Calculated properties

Within r²SCAN+U+rVV10, Cl5 Fe1 Ga1 (C2/c) is found to have a MFA critical temperature Tc of 82 K, a θCW of -84 K, a spin-wave bandwidth of 11 meV, a max. magnon speed of 7.1 km/s and a velocity of the slowest spin waves of 0.78 km/s.